Simulation summary

formula	space group	case	method	remark	result
MgO	No. 225	Pt_Mg center, charge -2, atom: Mg with 4 O at 1.98 to 2.17 Å and 1 Pt at 2.34 Å, 2.3 Å from the defect	r2SCAN	-	QTAIM atomic charge of Mg in the ground state 1.62 e; Bader charge difference Δq of Mg (defective minus pristine crystal) -0.05 e
single free layer of graphene	-	one impact of a neutral 5 eV F atom, incident along the normal, aimed at a point 0.1 Å from the highest C atom, on a line that passes 0.10 Å from C at the top and 1.36 Å from C at the top, slab at 0 K	r2SCAN molecular dynamics	not checked against measurements; the total energy wasn't well conserved; one trajectory, not a mean	energy along the normal that the reflected F lacks to escape 0.37 eV; lateral kinetic energy of the reflected F (as it comes clear) 0 eV
(101) face of low cristobalite (SiO2) bearing 4.9 F atoms per nm²	-	etch step (*O)2SiF2 + Cl2(g) → (*O)SiClF2 + *OCl (Cl2 breaking the Si-O back bond; once the site has reacted with 1 HF), 1.63 nm² cell	HSE06-D3(BJ)//r2SCAN+rVV10	-	calculated thin-slab bandgap (before the etch step, surface states included) 8.18 eV; vacuum-aligned HOMO level of the starting slab -10.20 eV; vacuum-aligned LUMO level of the starting slab -2.02 eV; calculated post-reaction thin-slab bandgap (products adsorbed, surface states included) 5.53 eV
amorphous Ga-Zn-O with Ga:Zn = 1:1	-	O atom (bonded to 2 Ga and 1 Zn; 3.29 Å from the defect) at an O vacancy with one H 2.2 Å away (charge -1; as H on metal; the missing O was bonded to 1 Ga and 3 Zn; the metals nearest to the vacant site are Ga at 1.5 Å, Zn at 1.7 Å, Zn at 1.8 Å, Zn at 2.0 Å and Ga at 3.3 Å)	r2SCAN	such values missed their lab check; a learned potential made the glass; metals trap two of the electrons	¹⁷O quadrupole coupling constant (C_Q) 5.41 MHz; electric-field-gradient (EFG) asymmetry η 0.57
nitrogen substituting for oxygen near the interface of amorphous Al2O3 on amorphous InGaZnO4	-	6.6 Å into the amorphous InGaZnO4 from interface 2, at a site bonded to 2 Ga + 1 In + 1 Zn	TASK	one site in one model; includes a wider rearrangement of the stack; not converged with the cell's size; an unsure charge correction; its depth differs with its charge; the same calculation in HSE06 missed its lab check	defect effective U parameter centered on charge state +3 -0.01 eV; defect effective U parameter centered on charge state +2 -0.04 eV; defect effective U parameter centered on charge state +1 -1.00 eV
polar orthorhombic (Pca21) HfO2 with Al on 6.25% of the cation sites and Nb on 6.25% of the cation sites	-	clamped to the polar phase's (001) plane at +2% biaxial strain, in its own lowest orientation, one quasi-random Hf28Al2Nb2O64 cell	HSE06 on r2SCAN+rVV10 geometries	not checked against measurements	calculated band gap (counting any defect levels) 4.76 eV
clean W(110) surface after uptake of 4.7 N atoms/nm²	-	0.85 nm² cell	r2SCAN+rVV10	this method missed its lab check on level shifts	Φ 5.24 eV; work-function difference, modified minus unmodified surface 0.30 eV
the reaction Al(CH3CH(CH2)CH3)3* → Al(CH3CH(CH2)CH3)2* + CH3CH(CH2)CH3* on Al/Cu-terminated η2-CuAl(001) (axes b < c < a)	-	-	harmonic transition-state theory on rev-vdW-DF2	this method missed its lab check on barriers	log10(k_rev/s⁻¹) at 300 °C, per site at unit coverages 5.8; reactive sticking coefficient at 300 °C (log10) 0.0
amorphous Ga-Zn-O with Ga:Zn = 2:1	-	O atom (bonded to 2 Ga and 1 Zn; 3.01 Å from the defect) at interstitial H (charge -1; as H on metal; nearest metals Zn at 1.6 Å, Zn at 1.7 Å, Zn at 2.8 Å, Ga at 3.0 Å and Zn at 3.1 Å)	HSE06 on r2SCAN geometries	such values missed their lab check; a learned potential made the glass; usually not the lowest form at this charge	¹⁷O quadrupole coupling constant (C_Q) 4.80 MHz
clean aluminum (111) surface	-	ordered monolayer of the phosphonic acid C12H27O3P (R-PO(OH)2 → RPO3* + H2, R = dodecyl), 4.15 molecules per nm², 2 per cell	r2SCAN+rVV10 on rev-vdW-DF2 geometries	this kind of calculation missed its lab check; such changes were mostly too negative; a thicker slab binds a little more weakly	coating-induced work function change -1.21 eV
Co(OAc)2⁺ + OAc dissociation channel of isolated Co(OAc)3⁺	-	-	ωB97M-V//ωB97X-D3(BJ)	not checked against measurements; far from the other functionals	ΔE of dissociation at 0 K 1.74 eV
the Σ17 (410)[001] symmetric tilt grain boundary in fcc Cu	-	pulled along its normal at 0 K with the lateral lattice held, 54-site bicrystal 3.6 Å across at its narrowest with boundaries 12 Å apart	PBEsol	not checked against measurements	Δσ_ideal/σ_ideal,bulk with the bulk reference loaded the same way in its primitive cell -36.3 %
MgZn7Se8	F-43m	As on Mg's site, an ordered alloy	r2SCAN with HSE06 band edges	-	minimum stable charge state -1 e
HfO2	No. 29	H_i-H_i complex, charge -2, C1 symmetry, local vibrational mode: the 3rd highest of 6	PBEsol at r2SCAN's lattice	-	harmonic frequency calculated in the 96-atom host supercell with one k-point 1351 cm^-1
Si(111)–OH (one OH per topmost Si) after Cl substitution at 2.6 sites per nm²	-	reaction OH(surface) + HCl(g) → Cl(surface) + H2O(g), 1.15 nm² cell	r2SCAN+rVV10	this method missed its lab check on metals	ΔEr averaged over coverage from 0 to this value -0.19 eV; mean ΔE_rxn from 0.9 nm⁻² up to this coverage -0.18 eV
a bilayer of GaSe-type GaInTe2 (Te-Ga-In-Te from the bottom) midway between AbbA BccB and AbbA CaaC stacking	-	sites lettered from the bottom, anions in capitals	LDA	not checked against measurements	energy difference ΔE from the AbbA BccB stacking order 29.04 meV per unit cell; interlayer distance between facing atomic planes 3.351 Å; Δφ (electrostatic potential in vacuum, above minus below) -203.8 mV
rhombohedral MoS2	-	K_i center	DD-RSH-CAM	-	nearest-neighbor K-S distance (charge state 0) 2.58 Å
gas-phase reaction Hf(CH3O)(MeCp)2(CH3) + Si(O)(OSiH3)2 → Hf(OSi(OCH3)(OSiH3)2)(MeCp)2(CH3)	-	second reactant: a molecular model of a silanone, which is an Si=O; surface modeled: silica	r2SCAN-D4//ωB97X-D3(BJ)	not checked against measurements	H(products) − H(reactants) at 298 K -341.2 kJ mol⁻¹
TiN/Al0.67Sc0.33N/TiN stack in short circuit ((0001)-oriented wurtzite film, Ti-terminated (111) electrodes)	-	8 cation planes thick, ordered alloy with zigzag chains of the rarer cation, rock-salt TiN strained to fit the film, single domain, with 1/3 F added for each outermost cation at its top interface, polarized away from the top interface, at the interface that the polarization points toward	r2SCAN+rVV10	not checked against measurements; the electrode is strained by up to 5.6%; an interface reacted	area-normalised count of contacts from film scandium to electrode titanium 25.3 per nm²; length of the shortest contact between scandium in the film and titanium in the electrode 2.78 Å; ⟨d⟩ of Sc(film)–Ti(electrode) contacts 3.69 Å; area-normalised count of contacts from film aluminum to electrode titanium 21.7 per nm²; length of the shortest contact between aluminum in the film and titanium in the electrode 3.01 Å; ⟨d⟩ of Al(film)–Ti(electrode) contacts 3.03 Å
reaction Mo(CH2CHCH2)Cp(CO)2(g) + 14/3 O3(g) → Mo(s) + 6 CO2(g) + 4 CO(g) + 5 H2(g)	-	-	ωB97M-V with measured sublimation enthalpies	this method missed its lab check	enthalpy change of the reaction at 298 K -36.05 eV
reaction Ir(acac)3(g) + 3/2 SiH4(g) → Ir(s) + 3/2 SiH3OC(CH3)(CHC(CH3)(O))(g) + 3 C2H4(g) + 3/2 CO2(g)	-	acac: acetylacetonate	RPBE//rev-vdW-DF2	this method missed its lab check, putting depositions too far uphill	ΔE_rxn (electronic) -0.60 eV; ΔrG at 200 °C, pi = 1 bar for every gas -3.63 eV; ΔrG at 300 °C, pi = 1 bar for every gas -4.22 eV; ΔrG at 400 °C, pi = 1 bar for every gas -4.82 eV
amorphous phase of In-Ga-Zn-O with 1:1:2 cation stoichiometry	-	O atom (bonded to 2 Ga and 1 Zn; 3.56 Å from the defect) at an O vacancy with one H 4.8 Å away (charge -1; as H on metal; the missing O was bonded to 1 In and 2 Zn; the metals nearest to the vacant site are In at 1.4 Å, Zn at 2.0 Å, Zn at 2.5 Å, Zn at 3.1 Å and Zn at 3.3 Å)	HSE06 on r2SCAN geometries	such values missed their lab check; a learned potential made the glass; metals trap two of the electrons, and in HSE06 such forms are almost never as stable as charge +1	¹⁷O quadrupole coupling constant (C_Q) 5.16 MHz
rutile TiO2	-	Pt_Ti center, charge +2, spin 1, about C1 symmetry	r2SCAN on HSE06 geometries	-	total net spin on oxygen atoms 1.58 electrons; total net spin on platinum atoms 0.52 electrons; total net spin on titanium atoms -0.10 electrons
gas-phase proton-transfer reaction W(CH3)6 + HCl → W(CH3)5Cl + CH4	-	-	transition-state theory with Eckart tunneling on ωB97M-V//ωB97X-D3(BJ)	this method missed its lab check on rates	log₁₀ reaction probability per collision (100 °C, high-pressure limit) -9.7; log₁₀ reaction probability per collision (200 °C, high-pressure limit) -8.7; log₁₀ reaction probability per collision (300 °C, high-pressure limit) -8.0; log₁₀ reaction probability per collision (400 °C, high-pressure limit) -7.5